First-principles data

1. interstitial H in amorphous In-Al-Zn oxide (In:Al:Zn = 3:1:2): DD-PBE0 (remark: a learned potential made the glass; leaves out levels buried in the valence band) σ(occupied KS H level) over sites, q = -1 0.20 eV
2. H_i in a-In-W-O (In:W = 14:1): HSE06 (remark: a learned potential made the glass; probably too shallow; leaves out levels buried in the valence band) σ(occupied KS H level) over sites, q = -1 0.18 eV
3. interstitial H in amorphous In-Sn oxide (In:Sn = 9:1): HSE06 (relaxed in HSE06) (remark: a learned potential made the glass; probably too shallow; leaves out levels buried in the valence band) σ(occupied KS H level) over sites, q = -1 0.21 eV
4. interstitial H in a non-crystalline In-Ga-Sn mixed oxide (In:Ga:Sn = 1:1:1 by moles of metal): DD-PBE0 (remark: a learned potential made the glass; leaves out levels buried in the valence band) σ(occupied KS H level) over sites, q = -1 0.27 eV